Simulation summary

r²SCAN+D3(BJ) run on B2S2O9 (C2), at 3 GPa finished: electron effective mass = 0.64 mₑ
HSE12s run on Ta2Nb7 (C2/m), at 2 GPa finished: calculated E_gap = 0.00 eV